Calculated properties

gas-phase reaction NiCl2(SMe2) → NiCl2 + Me2S by a collision-limit estimate on CCSD(T)//PBE0-D3(BJ) (remark: not checked against measurements; the program warned about an electronic state) -> log10 of an upper bound on the high-pressure rate constant in s⁻¹ (200 °C) 5.1, log10 of an upper bound on the high-pressure rate constant in s⁻¹ (300 °C) 7.1, log10 of an upper bound on the high-pressure rate constant in s⁻¹ (400 °C) 8.5
the gas-phase reaction GaH2Me → GaH2 + Me by a collision-limit estimate on ωB97M-V//PBE0-D3(BJ) (remark: not checked against measurements) -> log10 of an upper bound on the high-pressure rate constant in s⁻¹ (200 °C) -17.5, log10 of an upper bound on the high-pressure rate constant in s⁻¹ (300 °C) -11.4, log10 of an upper bound on the high-pressure rate constant in s⁻¹ (400 °C) -7.1
the gas-phase reaction Cu(tfac) → Cu + tfac, tfac: trifluoroacetylacetonato by a collision-limit estimate on CCSD(T)//PBE0-D3(BJ) (remark: not checked against measurements; the program warned about an electronic state) -> log10 of an upper bound on the high-pressure rate constant in s⁻¹ (200 °C) -23.2, log10 of an upper bound on the high-pressure rate constant in s⁻¹ (300 °C) -16.1, log10 of an upper bound on the high-pressure rate constant in s⁻¹ (400 °C) -11.2
gas-phase reaction SnPhCl3 → SnCl3 + Ph by a collision-limit estimate on ωB97M(2)//PBE0-D3(BJ) (remark: not checked against measurements) -> log10 of an upper bound on the high-pressure rate constant in s⁻¹ (400 °C) -6.1
the gas-phase reaction Hf(OMe)3(SMe) → Hf(OMe)3 + SMe by a collision-limit estimate on CCSD(T)//PBE0-D3(BJ) (remark: not checked against measurements) -> log10 of an upper bound on the high-pressure rate constant in s⁻¹ (200 °C) -21.9, log10 of an upper bound on the high-pressure rate constant in s⁻¹ (300 °C) -14.7, log10 of an upper bound on the high-pressure rate constant in s⁻¹ (400 °C) -9.6
gas-phase reaction Ir(OAc)3 → Ir(OAc)2 + OAc by a collision-limit estimate on CCSD(T)//PBE0-D3(BJ) (remark: not checked against measurements; the program warned about an electronic state) -> log10 of an upper bound on the high-pressure rate constant in s⁻¹ (200 °C) -16.0, log10 of an upper bound on the high-pressure rate constant in s⁻¹ (300 °C) -9.7, log10 of an upper bound on the high-pressure rate constant in s⁻¹ (400 °C) -5.2
gas-phase reaction HfPhCl3 → HfCl3 + Ph by a collision-limit estimate on ωB97M(2)//PBE0-D3(BJ) (remark: not checked against measurements) -> log10 of an upper bound on the high-pressure rate constant in s⁻¹ (200 °C) -22.1
the gas-phase reaction Fe(CO)4(thf) → Fe(CO)3(thf) + CO, thf: tetrahydrofuran by a collision-limit estimate on r2SCAN-D4//PBE0-D3(BJ) (remark: not checked against measurements; a ground state's spin is unsure) -> log10 of an upper bound on the high-pressure rate constant in s⁻¹ (200 °C) 5.4, log10 of an upper bound on the high-pressure rate constant in s⁻¹ (300 °C) 7.9, log10 of an upper bound on the high-pressure rate constant in s⁻¹ (400 °C) 9.7